Calculations on α-CaF2 (at 16 GPa) with PBEsol yield a theoretical band gap of 8.07 eV. In the lab, CaF2 (Fm-3m) at ambient pressure shows a band gap of 12.5 eV.